Task: estimate the HISS result for one F atom replacing one O atom in amorphous In-Ga-Zn oxide (In:Ga:Zn atomic ratio 4:1:1) (at an O site originally bonded to Ga at 1.85 Å, Ga at 1.87 Å, In at 2.13 Å, Fermi level at the conduction band minimum, against ½F2 and ½O2) (remark: a learned potential made the glass; not checked against measurements; one site in one model; includes a lasting rearrangement of the glass).
Answer: defect formation energy E^f[X^q] for q = -1 2.39 eV

Task: estimate the r2SCAN+rVV10 result for SiH3(NEt2) adsorbed on α-cristobalite SiO2(101) with 4.9 single silanols per nm² (coverage 0.61 per nm², intact) (remark: this method missed its lab check).
Answer: adsorption energy, defined as E(adsorbate/surface) − E(surface) − E(free adsorbate) -0.84 eV

Q: What does RPBE//rev-vdW-DF2 give for the surface reaction CHCCC_ads → CHC_ads + C2_ads over Mo(321)?
A: The activation energy from the adsorbed reactant is 0.39 eV.

Task: estimate the DFT-r2SCAN result for a Zn atom (bonded to 3 O; to 4 O without the defect; 3.72 Å from the defect) at an O vacancy holding one H (charge -1; as H on metal; the missing O was bonded to 3 In and 1 Zn; nearest metals Zn at 1.9 Å, In at 2.2 Å, In at 2.6 Å, In at 3.1 Å and Zn at 3.7 Å) in amorphous In-Ga-Zn-O (In:Ga:Zn = 1:1:2) (remark: such values missed their lab check; a learned potential made the glass; metals trap two of the electrons, and in HSE06 such forms are almost never as stable as charge +1; includes a lasting rearrangement of the glass).
Answer: ⁶⁷Zn NMR quadrupolar coupling parameter C_Q 42.4 MHz and electric field gradient asymmetry parameter 0.63